{"compound": "O/Os/Rh/Os(0001)", "method": "the mean of r2SCAN and BEEF-vdW", "O adsorption energy at 1/4 ML [eV]": -2.67, "O adsorption energy from 1/4 to 1/2 ML [eV]": -2.34, "O adsorption energy from 1/2 to 1 ML [eV]": -1.63, "change in work function at 1/4 ML [eV]": -0.05, "upright O vibration at 1/4 ML [cm⁻¹]": 503, "energy of swapping the top two layers under oxygen [eV/atom]": -0.10}